Calculated properties

According to SOGGA, the (100) tetragonal InZnLa$_6$ surface in I4/mmm (13.2 Å film) has a work function Φ of 2.99 eV.
According to r2SCAN+D3(BJ), a 2D slab of rhombohedral BiSbTe$_3$ in R3m (2 layers) (remark: doubtful) has an E$_{vac}$ − E$_{VBM}$ of 5.00 eV.
According to PBEsol, monoclinic BiY$_6$Se$_5$ in C2/m has a lowest zone-centre optic mode frequency (negative when imaginary) of 60.29 cm⁻¹.
According to r2SCAN+D3(BJ), an Au-for-Sb substitution in rhombohedral antimony(III) telluride (1 in 14) has a lattice constant a of 4.248 Å, a lattice parameter c of 30.63 Å, a doped-site bond distance d$_{avg}$, averaged over the 6 nearest neighbours of 2.952 Å and a volume change per atom of -2.453 %.
According to r2SCAN, a Sn-for-Zr substitution in monoclinic ZrGe$_2$O$_6$ in C2/c (1 in 4) has a substitution energy of 5.91 eV.
According to SG4, the (11$\bar{2}$0) trigonal TiZrAs$_2$ surface in P$\bar{3}$m1 (3.7 Å film) has an average DOS within approximately ±0.2 eV of the Fermi level of 0.622 states/eV per atom.
At the PET-OMAD-S (machine-learned potential) level, monoclinic Hg$_4$Si$_3$GeS$_4$ in Cm shows a compression modulus of 26 GPa.
According to HSEsol, a neutral S antisite on the Ti site in tetragonal Cu$_3$TiS$_4$ in I$\bar{4}$2m (32-atom cell) has an average DOS within approximately ±0.4 eV of the Fermi level of 0.452 states/eV per atom.
At the PET-MAD-S 1.6+D3(BJ) (machine-learned potential) level, a 2D slab of monoclinic Sb$_2$SeTe$_2$ in P2$_1$/m (2 layers) shows an energy of cleavage of 0.33 J m⁻².
At the PBEsol+DMFT level, a Ge-for-C substitution in AlTi$_2$C MAX phase (1 in 8) shows a max. long-lived d moment (PM state) of 0.091 μB and a highest instantaneous on-site magnetic moment of the d electrons of 1.586 μB.
According to r2SCAN, a neutral Si monovacancy in tetragonal MnLaSiN in P4/nmm (32-atom cell) has an average outward breathing displacement of the defect's nearest neighbours of 0.079 Å and a maximum host-atom displacement Δr$_{max}$ of 0.079 Å.
At the AM05 level, the (100) surface of La6ZnIn5 in Cmmm (8.2 Å film) (remark: doubtful: it includes the strain energy of another functional's geometry) shows a surface energy of 0.93 J m⁻².
According to r2SCAN, Al substituting for Ge in V6IrGe in Pm-3 (1 in 4) has a lattice constant a of 4.751 Å, a doped-site bond distance d$_{avg}$, averaged over the 12 nearest neighbours of 2.672 Å and a volume change per atom of 0.200 %.
According to r2SCAN, Ge substituting for Ta in beta-TaNO in P21/c (1 in 8) has a lattice constant a of 4.978 Å, a lattice constant b of 5.005 Å, a lattice parameter c of 5.196 Å, a doped-site bond distance d$_{avg}$, averaged over the 7 nearest neighbours of 2.078 Å and a volume change per atom of -0.576 %.
At the PET-OMat-S (machine-learned potential) level, the (010) orthorhombic AlCa$_2$Si surface in Amm2 (15.5 Å film) shows a surface energy of 0.76 J m⁻².
According to MS0, a neutral Y monovacancy (site 2 of 2) in triclinic Ga$_4$Au$_7$Y$_3$ in P$\bar{1}$ (28-atom cell) has an average DOS within approximately ±0.4 eV of the Fermi level of 0.428 states/eV per atom.
According to optB88-vdW, rhombohedral CuK$_2$Rb$_3$As$_2$ in R$\bar{3}$m has a volume per atom of 32.7 Å^3/atom.
At the r2SCAN level, Ti5V3C2N2 in Cm shows an average DOS within approximately ±0.4 eV of the Fermi level of 0.545 states/eV per atom.
According to HSE06, the (100) monoclinic Eu$_2$CN$_2$Cl$_2$ surface in C2/m (9.4 Å film) has a largest atomic spin magnetic moment of 6.857 μB.
According to PBEsol, the (010) monoclinic calcium metaniobate surface in C2/m (7.6 Å film) has a surface energy of 0.86 J m⁻².
According to HSE06, a P-for-Si substitution (site 2 of 4) in monoclinic Sn$_2$Si$_2$Ge$_3$ in Cm (1 in 12) (remark: doubtful: it includes the strain energy of another functional's geometry) has a substitution energy of 0.25 eV.
At the r2SCAN level, Ru substituting for Fe (site 1 of 6) in Fe6Pt2PdNi in P4mm (4.17% Ru) shows an average DOS within approximately ±0.4 eV of the Fermi level of 0.668 states/eV per atom, a spin polarization near E$_F$ of -57.92 %, a net μ$_{spin}$ per cell of 78.53 μB and a largest atomic spin magnetic moment of 3.293 μB.
According to HSE06, a Sb-for-S substitution (site 3 of 3) in monoclinic Ca$_6$S$_5$ in C2/m (1 in 15) (remark: doubtful: it includes the strain energy of another functional's geometry) has a substitution energy of 2.86 eV.
At the GAM level, a neutral Cs interstitial in CsMnVCl6 in P312 (27-atom cell, from the pure elements) (remark: doubtful: it includes the strain energy of another functional's geometry) shows a defect formation enthalpy ΔH$_f$ of -2.25 eV.